According to DFT (r2SCAN), Ir6Zn3Al2Ga [No. 65] has a cell volume per atom of 13.5 Å^3/atom.
At the DFT (LDA) level, Cs3AuO [P63/mmc] shows a computed Eg of 1.33 eV.
According to hybrid DFT (HSE06), Ag2HgSiSe2Te2 [Aem2] has a median optical transition energy of 4.436 eV.
According to DFT (r2SCAN), a (100)-oriented surface of La2FeAlO6 [No. 87] (d_slab = 10.8 Å) (remark: not the ground state) has a magnetic moment per atom of 0.50 μB/atom.